[r²SCAN] RbYTe2 [P63/mmc], (10-10) surface: ionization potential (IP) = 4.35 eV
[r2SCAN+U] vanadium molybdenum oxide V₂Mo₂O₁₁ [R-3m], (10-11)-oriented surface: ionization potential (IP) = 8.69 eV
[r²SCAN] BiCu3S3 [P212121], (110) surface: ionization potential (IP) = 5.03 eV; vs experimental value: BiCu3S3 (wittichenite, P212121): ionisation energy 5.18 eV (after surface cleaning, XPS)
[r2SCAN+U] MnTeO₃ [Pnma], (001)-oriented surface: ionization potential (IP) = 5.50 eV
[r2SCAN+rVV10] tin telluride Sn₂Te₅ [C2/m], (100)-oriented surface: ionization potential (IP) = 4.69 eV
[r2SCAN+rVV10] UCl₄F [I4/m], (110)-oriented surface: ionization potential (IP) = 7.49 eV
[r²SCAN] ordered MgSe₀.₅S₀.₅ [P-4m2], (112)-oriented surface: ionization potential (IP) = 6.46 eV
[r2SCAN+rVV10] MgGeBr₄ [P2/m], (001)-oriented surface: ionization potential (IP) = 6.50 eV
[r²SCAN] yttrium copper scandium oxide YCu₁₈Sc₁₇O₃₆ [P-3m1], (10-10)-oriented surface: ionization potential (IP) = 4.90 eV
[r2SCAN+rVV10] ordered Hg₀.₅Cd₀.₅O [C2/m], (11-1)-oriented surface: ionization potential (IP) = 5.48 eV
[r2SCAN+rVV10] potassium tungsten oxide K₂WO₄ [C2/m], (20-1)-oriented surface: ionization potential (IP) = 5.18 eV
[r2SCAN+rVV10] zinc aluminum telluride ZnAl₂Te₄ [I-42m], (001)-oriented surface: ionization potential (IP) = 4.93 eV
[r2SCAN+rVV10] monoclinic PbSeO₄, (011)-oriented surface: ionization potential (IP) = 7.77 eV
[r²SCAN] barium strontium ruthenium oxide Ba₃SrRu₂O₉ [C2/c], (010)-oriented surface: ionization potential (IP) = 2.83 eV
[r²SCAN] silver indium gallium oxide Ag₂InGaO₄ [P-3m1], (10-10)-oriented surface: ionization potential (IP) = 5.62 eV
[r²SCAN] KSbTeO₆ [Imma], (011)-oriented surface: ionization potential (IP) = 4.35 eV
[r²SCAN] AlSiCN [Pmc2₁], (010)-oriented surface: ionization potential (IP) = 5.69 eV
[r2SCAN+rVV10] Cd₄TeSeS₂ [I-42m], (102)-oriented surface: ionization potential (IP) = 5.93 eV
[r²SCAN] HgNaAsO₄ [Cmcm], (010)-oriented surface: ionization potential (IP) = 7.25 eV
[r²SCAN] LaAsO₃ [P2₁/m], (11-1)-oriented surface: ionization potential (IP) = 5.61 eV
[r2SCAN+rVV10] ilmenite-type MnGeO₃ [R-3], (0001)-oriented surface: ionization potential (IP) = 4.07 eV
[r2SCAN+U] manganese zirconium oxide MnZrO₃ [R-3], (0001)-oriented surface: ionization potential (IP) = 4.94 eV
[r²SCAN] zirconium tin oxide Zr₃SnO₈ [P-1], (-112)-oriented surface: ionization potential (IP) = 6.79 eV
[r²SCAN] sodium chromium fluoride Na₂CrF₄ [P2₁/c], (10-2)-oriented surface: ionization potential (IP) = 2.91 eV